{"formula": "hydroxylated monoclinic HfO2(-111), with 2.3 terminal OH and 2.3 bridging OH per nm²", "case": "reaction O-Hf(NMe2)3* → O-Hf(NMe2)(NMeCH2)* + HNMe2 (hydrogen transfer between ligands; following O-H* + Hf(NMe2)4 → O-Hf(NMe2)3* + HNMe2; the grafted Hf is bonded to two O of the surface), 1.31 nm² cell", "xc": "transition-state theory on r²SCAN+rVV10", "remark": "not checked against measurements; the products lie above the transition state", "log10 of the rate constant of crossing the barrier in s⁻¹ (100 °C)": -7.4, "log10 of the rate constant of crossing the barrier in s⁻¹ (200 °C)": -3.2, "log10 of the rate constant of crossing the barrier in s⁻¹ (300 °C)": -0.4, "log10 of the rate constant of crossing the barrier in s⁻¹ (400 °C)": 1.6}
{"formula": "bare Rh(111)", "case": "surface Rh atom (bonded to 9 Rh, and to N of the adsorbate; 0.1 Å above the adsorbate-free surface's top heavy atom) beside intact adsorbed HNMe2, coverage 1.01 per nm²", "xc": "r²SCAN on r²SCAN+rVV10 geometries", "Bader charge of Rh (ground state) [e]": 0.11, "Bader charge of Rh (with the core hole, counting its charge) [e]": -0.02}
{"formula": "clean beta-phase Mo₂N(001) substrate after CH₄ adsorption", "case": "molecular adsorption, coverage 0.69 nm⁻²", "xc": "rev-vdW-DF2", "remark": "the same calculation in r2SCAN+rVV10 missed its lab check; the surface is metastable, as it has a lower form", "adsorption energy (negative if bound) [eV]": -0.19}
{"formula": "ionization equilibrium [Ni(C₂HO₄)(H₂O)₅]⁺ ⇌ H⁺ + [Ni(C₂O₄)(H₂O)₄] + H₂O in aqueous media", "case": "ligand, in any protonation state: oxalate", "xc": "ωB97M-V/SMD//B3LYP-D4 with 12 explicit outer waters", "remark": "this method missed its lab check; the method's mean absolute error on like measurements is 1.6 log units", "pKa at 25 °C": -2.7, "standard Gibbs energy of reaction at 25 °C [kJ/mol]": -15.2}